DFT results

According to HSE, a randomly substituted solid solution of MgZnTe (Mg content 50%) (P63mc) has a calculated E_gap with SO coupling of 2.41 eV and a calculated band-gap bowing of 0.73 eV.